First-principles data

| Crystal | Space group | Case | Theory | Remark | Result |
|---|---|---|---|---|---|
| Ca2IrNi4Sb3 | #21 | point defect Ag_Ni (site 3 of 3), 1-in-12 replacement | SCAN+rVV10 | - | near-Fermi-level density of states (DOS, window half-width ≈ 0.4 eV) 0.747 states/eV per atom |
| ZrPt6Sn | #123 | - | r2SCAN+SOC | - | near-Fermi-level density of states (DOS, window half-width ≈ 0.4 eV) 0.292 states/eV per atom |
| PbZnTe2 | P3m1 | sheet, 2 layers | r²SCAN | - | theoretical bandgap 1.2 eV |
| Mg4LaGa3 | #123 | - | HSE06 | - | near-Fermi-level density of states (DOS, window half-width ≈ 0.4 eV) 0.279 states/eV per atom |
| 1T-vanadium diselenide | - | - | r2SCAN+D3(BJ) | - | near-Fermi-level density of states (DOS, window half-width ≈ 0.4 eV) 0.581 states/eV per atom; DOS spin polarization near EF 78.24 %; largest atomic spin magnetic moment 1.300 Bohr magnetons |
| LaAgInGa | F-43m | Cd substituting for In, 25% Cd | HSE12 | doubtful | net spin magnetisation per cell 1 Bohr magnetons |
| In2Al2BAs4P | #8 | - | PET-OMat-S+D3(BJ) (machine-learned potential) | - | volume 22 Å3/atom |
| CoAg3Cu4 | R3m | - | SevenNet-l3i5 (machine-learned potential) | - | formation energy 0.1 eV per atom |